Simulation summary

formula & symmetry & functional & remark & energy of mixing from SnGe3Se3Te and SnGe3S3Te in the Pm structure [meV/atom] \\
\hline
SnGe$_{3}$SeS$_{2}$Te & Pm & LDA & doubtful: it includes the strain energy of another functional's geometry & 5.410 \\